DFT-PBEsol predicts that PrScSb (space group I4/mmm) has a mean atomic volume of 27 Å3/atom. GFN1-xTB (tight binding) gives SnSi₄Ge₄C (space group Cm) (+2.25% isotropic strain within the (100) plane) a mean atomic volume of 21 Å3/atom. SevenNet-0 (machine-learned potential) gives Co₂TiCu₂ (space group R3̄m) a K0 of 102 GPa. r²SCAN+D3(BJ) gives C₃Se₈ (space group P1̄) (pressure: 1.5 GPa) a first-shell C bond distance (max.) of 1.861 Å and a volumetric change of -7.786 %. DFT (LDA) predicts that NbW4 (space group I4/m) has a computed bandgap of 0.0 eV. SevenNet-0 (machine-learned potential) gives MgTaRu2 (space group P4/mmm) a ΔEf of -0.5 eV atom⁻¹. WC predicts that NaS (space group Cmce) has a computed bandgap of 1.7 eV. DFT-HSE06 predicts that FePt₂Ni (space group P4/mmm) (under +6.75% shear between [110] and [001]) (remark: doubtful: the cells may be in different spin or electronic states, so their differences needn't come from the stated change) has a magnetic moment per atom of 1.4 Bohr magnetons per atom.